Computed values

an O-O dimer formed by self-trapped holes (peroxide, defect charge +2) in a-InGaZnO$_4$ prepared at a cooling rate of 3 K/ps (on atoms within a few Å of an O site at the top of the valence band, originally bonded to Ga at 1.80 Å, Zn at 1.91 Å, Zn at 1.98 Å) was studied in HISS (remark: a learned potential made the glass; not checked against measurements, and a related check on crystals missed; a single hole may be bound too weakly; one site in one model), where its effective correlation energy U equals -0.39 eV.